Computed values

1. gas-phase dissociation Mo(acac) → Mo + acac, acac: acetylacetonato: CCSD(T)//ωB97X-D3(BJ) (remark: not checked against measurements; a ground state's spin is unsure) dissociation energy at 0 K 3.14 eV